{"formula": "bare α-Al2O3(0001)", "case": "surface Al atom (bonded to 3 O, and to N of the adsorbate; 0.5 Å above the adsorbate-free surface's top heavy atom) beside the adsorbed product of the step SiMe2(NMe2)2 → SiMe2(NMe2)* + NMe2*, coverage 0.73 per nm²", "xc": "r²SCAN on r²SCAN+rVV10 geometries", "remark": "the product may have lower forms", "Bader atomic charge q(Al) in the electronic ground state [e]": 2.47, "final-state Bader charge of Al, including the core-hole charge [e]": 2.94}